Computed values

ordered Ba0.25Ca0.75Se [I4/mmm] was studied in PET-OMAD-S (machine-learned potential), where its mean atomic volume equals 28.2 Å³ per atom.
Within PBEsol, K2AuLiTe2 [C2/m] is found to have a strong-absorption onset (α = 10 μm⁻¹) of 2.379 eV, a reflectance R at λ = 589 nm of 23.70 %, a real part of the complex refractive index at 589 nm of 2.896, a k (589 nm) of 0.073, a real part of the complex refractive index at 193 nm of 1.090 and a k (193 nm) of 1.300.
A two-dimensional (2D) nanosheet of W3ZrS7Se was studied in HSE06 (remark: doubtful: this k-mesh is coarse for a metal), where its work function equals 6.03 eV.
Within TASK, AuCuBi2O2Se2 [P-4m2] is found to have a directionally averaged hole effective mass (harmonic mean) of 0.489 mₑ.